Simulation summary

compound & system & method & remark & result \\
\hline
gallium zinc oxide (amorphous, 1 Ga per 2 Zn) & O atom (bonded to 1 Ga and 2 Zn; 2.74 Å from the defect) at an O vacancy (charge +2; the missing O was bonded to 1 Ga and 2 Zn; nearest metals Zn at 2.4 Å, Ga at 2.4 Å, Zn at 3.0 Å, Zn at 3.2 Å and Zn at 3.5 Å) & LAK on r2SCAN geometries & such values missed their lab check; a learned potential made the glass & oxygen-17 quadrupolar coupling C_Q 5.22 MHz \\
indium zinc oxide (amorphous, 1 In per 2 Zn) & O atom (bonded to 2 In and 2 Zn; 3.60 Å from the defect) at interstitial H (charge +1; as a hydroxyl; nearest metals Zn at 2.3 Å, Zn at 2.4 Å, In at 2.5 Å, Zn at 2.5 Å and Zn at 2.6 Å) & LAK on r2SCAN geometries & such values missed their lab check; a learned potential made the glass & oxygen-17 quadrupolar coupling C_Q 2.30 MHz \\
a-In–Ga–Zn–O with cation ratio In:Ga:Zn = 3:1:1 & O atom (bonded to 3 In and 1 Zn; 2.51 Å from the defect) at an O vacancy with one H 2.2 Å away (charge -1; as H on metal; the missing O was bonded to 4 In; the metals nearest to the vacant site are In at 1.8 Å, In at 2.0 Å, In at 2.4 Å, In at 2.6 Å and In at 3.7 Å) & LAK on r2SCAN geometries & such values missed their lab check; a learned potential made the glass; it may ionize in a larger cell; metals trap two of the electrons, and in HSE06 such forms are almost never as stable as charge +1 & oxygen-17 quadrupolar coupling C_Q 2.42 MHz \\
a-In–Ga–Zn–O with cation ratio In:Ga:Zn = 1:2:1 & O atom (bonded to 2 Ga and 2 Zn; 3.25 Å from the defect) at an O vacancy holding one H (charge -1; as H on metal; the missing O was bonded to 1 In, 1 Ga and 1 Zn; nearest metals Ga at 1.6 Å, Zn at 1.7 Å, In at 2.5 Å, Zn at 3.2 Å and Ga at 3.2 Å) & LAK on r2SCAN geometries & such values missed their lab check; a learned potential made the glass; metals trap two of the electrons, and in HSE06 such forms are almost never as stable as charge +1 & oxygen-17 quadrupolar coupling C_Q -2.10 MHz \\
indium zinc oxide (amorphous, 2 In per 1 Zn) & O atom (bonded to 4 In; 3.12 Å from the defect) at an O vacancy (charge 0; the missing O was bonded to 1 In and 2 Zn; nearest metals Zn at 1.7 Å, In at 1.8 Å, Zn at 2.4 Å, In at 3.5 Å and In at 3.5 Å) & r2SCAN meta-GGA & such values missed their lab check; a learned potential made the glass; includes a lasting rearrangement of the glass & oxygen-17 quadrupolar coupling C_Q 2.46 MHz; EFG asymmetry parameter η 0.60 \\
amorphous phase of InGaZnO₄ (270 K/ps quench) & O atom (bonded to 2 In and 1 Ga; to 2 In, 1 Ga and 1 Zn without the defect; 3.22 Å from the defect) at an O vacancy with one H 4.6 Å away (charge +1; as H on metal; the missing O was bonded to 1 In and 3 Zn; the metals nearest to the vacant site are Zn at 1.9 Å, Zn at 2.3 Å, In at 2.6 Å, Zn at 2.9 Å and Ga at 3.2 Å) & r2SCAN meta-GGA & such values missed their lab check; a learned potential made the glass; includes a lasting rearrangement of the glass & oxygen-17 quadrupolar coupling C_Q 2.51 MHz; EFG asymmetry parameter η 0.59 \\
indium gallium oxide (amorphous, 3 In per 1 Ga) & O atom (bonded to 3 In and 1 Ga; 2.51 Å from the defect) at interstitial H (charge -1; as H on metal; nearest metals Ga at 1.7 Å, In at 2.0 Å, Ga at 2.6 Å, In at 3.6 Å and Ga at 3.7 Å) & HSE06 on r2SCAN geometries & such values missed their lab check; a learned potential made the glass; usually not the lowest form at this charge & oxygen-17 quadrupolar coupling C_Q 2.46 MHz \\
a-In–Ga–Zn–O with cation ratio In:Ga:Zn = 1:4:1 & O atom (bonded to 1 In and 2 Ga at 1.78 to 2.17 Å), undefected host, quenched structure no. 7 & r2SCAN meta-GGA & such values missed their lab check; a learned potential made the glass & oxygen-17 quadrupolar coupling C_Q 4.92 MHz; EFG asymmetry parameter η 0.31 \\
a-In–Ga–Zn–O with cation ratio In:Ga:Zn = 3:1:2 & O atom (bonded to 3 In and 1 Zn; 2.79 Å from the defect) at an O vacancy holding two H (charge 0; as two H on metals; the missing O was bonded to 4 In; nearest metals In at 2.1 Å, In at 2.2 Å, In at 2.5 Å, In at 2.5 Å and Ga at 3.6 Å) & LAK on r2SCAN geometries & such values missed their lab check; a learned potential made the glass & oxygen-17 quadrupolar coupling C_Q 3.22 MHz \\
amorphous In-Zn oxide (In:Zn = 1:1) & O atom (bonded to 2 In and 2 Zn; 2.64 Å from the defect) at an O vacancy with one H 3.6 Å away (charge -1; as H on metal; the missing O was bonded to 1 In and 3 Zn; the metals nearest to the vacant site are In at 2.0 Å, Zn at 2.1 Å, In at 2.4 Å, In at 2.6 Å and Zn at 3.1 Å) & HSE06 on r2SCAN geometries & such values missed their lab check; a learned potential made the glass; it may ionize in a larger cell; metals trap two of the electrons, and in HSE06 such forms are almost never as stable as charge +1 & oxygen-17 quadrupolar coupling C_Q -1.18 MHz \\
amorphous In-Ga oxide (In:Ga = 1:1) & O atom (bonded to 2 In and 1 Ga; 2.76 Å from the defect) at interstitial H (charge -1; as a hydroxyl; nearest metals Ga at 2.3 Å, Ga at 2.6 Å, In at 2.6 Å, Ga at 2.7 Å and In at 2.7 Å) & LAK on r2SCAN geometries & such values missed their lab check; a learned potential made the glass; metals trap two of the electrons, and in HSE06 such forms are almost never as stable as charge +1; includes a lasting rearrangement of the glass & oxygen-17 quadrupolar coupling C_Q 5.46 MHz \\
a-In–Ga–Zn–O with cation ratio In:Ga:Zn = 4:2:3 & O atom (bonded to 1 In, 2 Ga and 1 Zn; 3.40 Å from the defect) at an O vacancy holding one H (charge -1; as H on metal; the missing O was bonded to 2 In and 1 Ga; nearest metals In at 1.8 Å, In at 1.8 Å, Ga at 2.1 Å, In at 3.1 Å and Ga at 3.2 Å) & LAK on r2SCAN geometries & such values missed their lab check; a learned potential made the glass; it may ionize in a larger cell; metals trap two of the electrons, and in HSE06 such forms are almost never as stable as charge +1 & oxygen-17 quadrupolar coupling C_Q 2.01 MHz \\
In₂O₃ (amorphous) & O atom (bonded to 4 In at 2.17 to 2.46 Å), undefected host, quenched structure no. 7 & r2SCAN meta-GGA & such values missed their lab check; a learned potential made the glass & oxygen-17 quadrupolar coupling C_Q 3.43 MHz; EFG asymmetry parameter η 0.56 \\
indium gallium oxide (amorphous, 1 In per 5 Ga) & O atom (bonded to 1 In and 2 Ga; 2.87 Å from the defect) at an O vacancy (charge +2; the missing O was bonded to 3 Ga; nearest metals Ga at 2.1 Å, Ga at 2.3 Å, Ga at 2.7 Å, Ga at 2.7 Å and Ga at 3.8 Å) & r2SCAN meta-GGA & such values missed their lab check; a learned potential made the glass; the sign means little, as η is near 1 & oxygen-17 quadrupolar coupling C_Q 5.42 MHz; EFG asymmetry parameter η 0.98 \\
indium gallium oxide (amorphous, 1 In per 2 Ga) & O atom (bonded to 2 In and 1 Ga; 3.06 Å from the defect) at an O vacancy holding one H (charge +1; as H on metal; the missing O was bonded to 3 In and 1 Ga; nearest metals Ga at 1.9 Å, In at 2.1 Å, In at 2.3 Å, In at 2.7 Å and In at 3.6 Å) & r2SCAN meta-GGA & such values missed their lab check; a learned potential made the glass & oxygen-17 quadrupolar coupling C_Q 5.83 MHz; EFG asymmetry parameter η 0.45 \\
a-In–Ga–Zn–O with cation ratio In:Ga:Zn = 4:1:1 & O atom (bonded to 4 In at 2.05 to 2.53 Å), undefected host, quenched structure no. 7 & HSE06 on r2SCAN geometries & such values missed their lab check; a learned potential made the glass & oxygen-17 quadrupolar coupling C_Q -3.28 MHz \\